Computed values

When the (O<sub>i</sub> + Ga<sub>Al</sub>) complex in α-Al<sub>2</sub>O<sub>3</sub> (q = -2) is calculated with r2SCAN meta-GGA (remark: such values missed their lab check, which had only other elements), the average change in aluminum 2p binding energy from its perfect-crystal value for 2 atoms 1.7 Å from the defect center (initial-state approximation) is -0.53 eV, the Al 2p E<sub>B</sub>(defective) − E<sub>B</sub>(pristine) in the initial-state picture for an atom 2.0 Å from the defect centre is -0.69 eV, the Al 2p E<sub>B</sub>(defective) − E<sub>B</sub>(pristine) in the initial-state picture for an atom 2.8 Å from the defect centre is -0.59 eV and the Al 2p E<sub>B</sub>(defective) − E<sub>B</sub>(pristine) in the initial-state picture for an atom 3.7 Å from the defect centre is -0.54 eV.